Computed values

formula & method & valence band step from the substrate to the film [eV] & conduction band step from the substrate to the film [eV] \\
\hline
cubic nickel oxide (100) grown on tetragonal BaHfN$_2$(001) & r2SCAN+rVV10 with HSE06 band edges & -0.967 & 1.52 \\
P21/m PbTi3O7(001) on F-43m BeS(111)B & r2SCAN+rVV10 with HSE06 band edges & -1.36 & -2.15 \\
hexagonal gallium(II) sulfide (0001) grown on tetragonal gold(I) iodide (001) & r2SCAN+rVV10 with HSE06 band edges & -0.866 & -0.690 \\
cubic ceria(111) grown on trigonal magnesium bromide (0001) & r2SCAN+rVV10 with HSE06 band edges & 1.10 & -0.886 \\